r2SCAN gives α-SnS in Pnma a temperature coefficient of the valence band edge at 300 K (fixed lattice) of 0.06 meV/K, a VBM ZPR (fixed lattice) of 23 meV and a VBM renormalization at 300 K without thermal expansion of 35 meV.
r2SCAN predicts that ordered In0.5Ga1.5O3 in Cm has a temperature coefficient of the valence band edge at 300 K (fixed lattice) of 0.46 meV/K, a VBM ZPR (fixed lattice) of 295 meV and a VBM renormalization at 300 K without thermal expansion of 380 meV.
r2SCAN predicts that ordered Ga0.25Al1.75O3 in R-3 has a conduction band edge slope dE_c/dT at 300 K with fixed lattice parameters of -0.28 meV/K, a CBM ZPR (fixed lattice) of -281 meV and a phonon-induced CBM shift at T = 300 K in a fixed cell of -317 meV.
r2SCAN predicts that AgMg2InTe4 in I-42m has a conduction band edge slope dE_c/dT at 300 K with fixed lattice parameters of -0.29 meV/K, a CBM ZPR (fixed lattice) of -26 meV and a phonon-induced CBM shift at T = 300 K in a fixed cell of -98 meV.
r2SCAN predicts that Ag2ZnSnS4 in I-4 has a temperature coefficient of the valence band edge at 300 K (fixed lattice) of -0.04 meV/K, a VBM ZPR (fixed lattice) of 31 meV and a VBM renormalization at 300 K without thermal expansion of 9 meV.
r2SCAN gives chalcopyrite AgGaSe2 a temperature coefficient of the valence band edge at 300 K (fixed lattice) of -0.06 meV/K, a VBM ZPR (fixed lattice) of 18 meV and a VBM renormalization at 300 K without thermal expansion of -6 meV.
r2SCAN predicts that Ge2SeS in Pmc21 has a conduction band edge slope dE_c/dT at 300 K with fixed lattice parameters of -0.15 meV/K, a CBM ZPR (fixed lattice) of -30 meV and a phonon-induced CBM shift at T = 300 K in a fixed cell of -62 meV.
r2SCAN predicts that α-GeS has a temperature coefficient of the valence band edge at 300 K (fixed lattice) of 0.10 meV/K, a VBM ZPR (fixed lattice) of 39 meV and a VBM renormalization at 300 K without thermal expansion of 53 meV.
r2SCAN gives β-Ge3N4 a conduction band edge slope dE_c/dT at 300 K with fixed lattice parameters of -0.22 meV/K, a CBM ZPR (fixed lattice) of -124 meV and a phonon-induced CBM shift at T = 300 K in a fixed cell of -163 meV.
r2SCAN gives Ga3AlN4 in P-43m a conduction band edge slope dE_c/dT at 300 K with fixed lattice parameters of -0.16 meV/K, a CBM ZPR (fixed lattice) of -98 meV and a phonon-induced CBM shift at T = 300 K in a fixed cell of -122 meV.
r2SCAN predicts that stannite Cu2ZnGeS4 has a temperature coefficient of the valence band edge at 300 K (fixed lattice) of -0.02 meV/K, a VBM ZPR (fixed lattice) of 15 meV and a VBM renormalization at 300 K without thermal expansion of 5 meV.
r2SCAN gives MnP4 in Cc a temperature coefficient of the valence band edge at 300 K (fixed lattice) of 0.04 meV/K, a VBM ZPR (fixed lattice) of 20 meV and a VBM renormalization at 300 K without thermal expansion of 26 meV.
r2SCAN gives TiS3 in P2_1/m a conduction band edge slope dE_c/dT at 300 K with fixed lattice parameters of 0.07 meV/K, a CBM ZPR (fixed lattice) of -2 meV and a phonon-induced CBM shift at T = 300 K in a fixed cell of 16 meV.
r2SCAN gives CaO2 in Pna2_1 (remark: The zero-point shift is larger than 1.5 eV, far beyond any that we have tested, so it's doubtful) a temperature coefficient of the valence band edge at 300 K (fixed lattice) of 0.52 meV/K, a VBM ZPR (fixed lattice) of 427 meV and a VBM renormalization at 300 K without thermal expansion of 501 meV.
r2SCAN gives MgCdSe2 in P3m1 a conduction band edge slope dE_c/dT at 300 K with fixed lattice parameters of -0.25 meV/K, a CBM ZPR (fixed lattice) of -32 meV and a phonon-induced CBM shift at T = 300 K in a fixed cell of -92 meV.
r2SCAN gives half-Heusler YNiBi in F-43m a temperature coefficient of the valence band edge at 300 K (fixed lattice) of 0.07 meV/K, a VBM ZPR (fixed lattice) of 8 meV and a VBM renormalization at 300 K without thermal expansion of 23 meV.
r2SCAN gives Ag2SiS3 in P2_1/c a conduction band edge slope dE_c/dT at 300 K with fixed lattice parameters of -0.25 meV/K, a CBM ZPR (fixed lattice) of -51 meV and a phonon-induced CBM shift at T = 300 K in a fixed cell of -107 meV.
r2SCAN gives La2MgTiO6 in P21/c a conduction band edge slope dE_c/dT at 300 K with fixed lattice parameters of -0.32 meV/K, a CBM ZPR (fixed lattice) of -295 meV and a phonon-induced CBM shift at T = 300 K in a fixed cell of -337 meV.
r2SCAN gives BN in F-43m a temperature coefficient of the valence band edge at 300 K (fixed lattice) of 0.05 meV/K, a VBM ZPR (fixed lattice) of 209 meV and a VBM renormalization at 300 K without thermal expansion of 214 meV.
r2SCAN predicts that arsenopyrite-type FeAsTe has a conduction band edge slope dE_c/dT at 300 K with fixed lattice parameters of -0.14 meV/K, a CBM ZPR (fixed lattice) of -33 meV and a phonon-induced CBM shift at T = 300 K in a fixed cell of -60 meV.
r2SCAN gives Al2BiSb in I-42d a conduction band edge slope dE_c/dT at 300 K with fixed lattice parameters of -0.15 meV/K, a CBM ZPR (fixed lattice) of -15 meV and a phonon-induced CBM shift at T = 300 K in a fixed cell of -49 meV.
r2SCAN gives CuCd2GaSe4 in I-42m a temperature coefficient of the valence band edge at 300 K (fixed lattice) of 0.04 meV/K, a VBM ZPR (fixed lattice) of 19 meV and a VBM renormalization at 300 K without thermal expansion of 26 meV.
r2SCAN predicts that ordered ZnSe0.875S0.125 in F-43m has a temperature coefficient of the valence band edge at 300 K (fixed lattice) of 0.16 meV/K, a VBM ZPR (fixed lattice) of 38 meV and a VBM renormalization at 300 K without thermal expansion of 71 meV.
r2SCAN predicts that Cu2AlBS4 in I-4 has a conduction band edge slope dE_c/dT at 300 K with fixed lattice parameters of -0.23 meV/K, a CBM ZPR (fixed lattice) of -64 meV and a phonon-induced CBM shift at T = 300 K in a fixed cell of -109 meV.